Calculated properties

Crystal & System & Functional & Remark & Result \\
\hline
SiH2Cl2 adsorbed on the (0001) face of β-Si3N4 carrying 6.0 × 10¹⁴ cm⁻² NH2 and 6.0 × 10¹⁴ cm⁻² NH & molecularly adsorbed at 0.67 per nm² & r2SCAN+rVV10 & - & net QTAIM charge of the adsorbate -0.06 e; adsorption-induced vacuum level shift 0.50 eV \\
trimethyl(pyrrolidino)silane adsorbed on Ru(0001), with a full layer of H in fcc hollows & coverage 0.99 per nm², intact & r2SCAN+rVV10 & - & net QTAIM charge of the adsorbate 0.05 e; change in work function on adsorption (ΔΦ) -0.59 eV \\
atomic N adsorbed on Si(100)-(2×1), with one F on each dimer atom & surface coverage 0.85 /nm² & r2SCAN+rVV10 & the gap nearly closes, so it's sensitive to the cell and method; a bond of the surface opens & net QTAIM charge of the adsorbate -2.03 e; adsorption-induced vacuum level shift 0.17 eV; absolute net spin population of the adsorbate from Hirshfeld analysis 0.31 Bohr magnetons \\
WI2 adsorbed on Si-terminated tetragonal WSi2(112) & - & rev-vdW-DF2 & some starts fell apart, so it may be short-lived & net atoms-in-molecules (AIM) charge of the adsorbate -0.53 e; ΔΦ_ads at an area of 1.24 nm² per adsorbate 0.03 eV; harmonic ν_max of the adsorbate 187 1/cm \\
CH3O on the (211) surface of rhodium & - & rev-vdW-DF2 & - & net atoms-in-molecules (AIM) charge of the adsorbate -0.40 e; ΔΦ_ads at an area of 1.07 nm² per adsorbate -0.24 eV; harmonic ν_max of the adsorbate 2994 1/cm \\
MoOCl2 adsorbed on Si-terminated tetragonal MoSi2(112) precovered with 12.1 O per nm² & 1.24 nm² cell & rev-vdW-DF2 & the surface itself rearranges; the layer rearranges into a higher form than its reference, and a lower one may exist; an adsorbed state may be short-lived; the layer has a lower arrangement that the search missed; may include a further rebuilding of the surface & net atoms-in-molecules (AIM) charge of the adsorbate -1.80 e; ΔΦ_ads -0.06 eV; harmonic ν_max of the adsorbate 628 1/cm \\
cyclo-CCCHCHCH adsorbed on the Ni/Si-terminated NiSi(111) surface & - & rev-vdW-DF2 & - & net atoms-in-molecules (AIM) charge of the adsorbate -1.82 e; ΔΦ_ads at an area of 1.16 nm² per adsorbate -0.43 eV; harmonic ν_max of the adsorbate 3126 1/cm \\
Sn(iPr)(NMe2)3 adsorbed on hydroxylated α-Al2O3(0001), with 15.3 bridging OH per nm² & molecularly adsorbed at 0.73 per nm² & r2SCAN+rVV10 & - & net QTAIM charge of the adsorbate 0.08 e; adsorption-induced vacuum level shift -0.28 eV \\
tricarbonyl(1,3-cyclohexadiene)ruthenium adsorbed on diamond(100)-(2×1), with one H on each dimer atom & molecularly adsorbed at 0.99 per nm² & r2SCAN+rVV10 & - & net QTAIM charge of the adsorbate -0.02 e; adsorption-induced vacuum level shift 0.07 eV \\
atomic F adsorbed on TiN(111), with a full layer of F in the places of the next N & surface coverage 1.08 /nm² & r2SCAN+rVV10 & an idealized termination; a bond of the surface opens & net QTAIM charge of the adsorbate -0.77 e; change in work function on adsorption (ΔΦ) 0.49 eV; absolute net spin population of the adsorbate from Hirshfeld analysis 0.00 Bohr magnetons \\
PO on the (321) surface of molybdenum & - & rev-vdW-DF2 & - & net atoms-in-molecules (AIM) charge of the adsorbate -1.22 e; ΔΦ_ads at an area of 1.11 nm² per adsorbate 0.14 eV; harmonic ν_max of the adsorbate 524 1/cm \\
GaMe3 adsorbed on chlorinated monoclinic HfO2(-111), with 2.3 terminal Cl and 6.9 bridging Cl per nm² & molecularly adsorbed at 0.76 per nm² & r2SCAN+rVV10 & - & net QTAIM charge of the adsorbate -0.02 e; adsorption-induced vacuum level shift 0.20 eV \\